First-principles data

According to HSE06, LaScPtPdZn4 [Amm2] (remark: doubtful: it relaxed to a cell whose proportions differ from the given one's by over 8%) has an average volume per atom of 19 Å3/atom. According to LDA, C18H12N2Se2 [C2] (remark: doubtful: it includes the strain energy of another functional's geometry) has a heat of formation of 0.1 eV per atom. At the SG4 level, NaVN2 [Fd-3m] shows an average volume per atom of 17 Å3/atom. According to PBEsol, Ba3Sc2Cu2O5S2 [I4/mmm] has an electron band mass of 0.46 m_0. According to PET-OMat-S (machine-learned potential), HfSnMgN [Cmcm] (remark: doubtful: it includes the strain energy of another functional's geometry) has a heat of formation of -0.1 eV per atom. According to r²SCAN, YTaN2O [Pmc21] (at a pressure of 20 GPa) has an average volume per atom of 12 Å3/atom. At the PET-OMat-S (machine-learned potential) level, Zn4Be3S6Se [R3m] shows an elastic stiffness coefficient c44 of 35.47 GPa, a ν (Hill average) of 0.271, a polycrystalline longitudinal sound velocity of 5.924 km s⁻¹, a speed of sound (shear waves, polycrystal) of 3.320 km s⁻¹ and a ΘD (elastic) of 418.7 K. At the r²SCAN level, MoCd6 [Fm-3m] shows a bulk elastic modulus of 82 GPa.